First-principles data

| Compound | Symmetry | Theory | Result |
|---|---|---|---|
| Co3B7O13Cl | R3c | r²SCAN+U | shortest B–O distance 1.37 Å; shortest Co–O distance 2.03 Å; shortest Co–Cl distance 2.52 Å |
| C15H11MnN12 | P-1 | r²SCAN+rVV10 | energy separation between the spin-up and spin-down valence band maxima 0.96 eV; absolute difference between majority- and minority-spin CBM energies 0.28 eV |
| Ho5Ir4Si10 | P4/mbm | r2SCAN | average net Bader charge per Ho atom 1.62 e; average net Bader charge per Ir atom -2.09 e; average net Bader charge per Si atom 0.03 e |
| AlAsS4 | P222 | r²SCAN+rVV10 | average volume of aluminum atoms by Bader partitioning 5.2 Å^3; average volume of arsenic atoms by Bader partitioning 14.2 Å^3; average volume of sulfur atoms by Bader partitioning 33.6 Å^3 |
| Li2TiGeO5 | P4/nmm | r2SCAN | bulk elastic modulus 103 GPa |
| MnTi4S8 | P-3m1 | r²SCAN+rVV10 | average net Bader charge per Mn atom 1.16 e; average net Bader charge per Ti atom 1.79 e; average net Bader charge per S atom -1.04 e |
| CuCd2F8 | C2/m | HSE06 | calculated band gap 0.94 eV |
| C6H6AgLiN4 | P21/c | r²SCAN+rVV10 | me* 1.50 m_e |